Simulation summary

As3 Ba10 P3 (space group Amm2) by DFT (r2SCAN) (remark: doubtful: the cell and its end members may not have kept one structure) -> energy relative to the composition-weighted average of Ba<sub>5</sub>As<sub>3</sub> and Ba<sub>5</sub>P<sub>3</sub> in their P63/mcm forms 2.277 meV/atom
As1 Ba10 P5 (space group Amm2) by PET-MAD-S 1.6 (machine-learned potential) (remark: doubtful: the cell and its end members may not have kept one structure) -> energy relative to the composition-weighted average of Ba<sub>5</sub>As<sub>3</sub> and Ba<sub>5</sub>P<sub>3</sub> in their P63/mcm forms 1.460 meV/atom
As2 Ba5 P1 (space group Ama2) by DFT (PBEsol) (remark: doubtful: the cell and its end members may not have kept one structure) -> energy relative to the composition-weighted average of Ba<sub>5</sub>As<sub>3</sub> and Ba<sub>5</sub>P<sub>3</sub> in their P63/mcm forms 1.884 meV/atom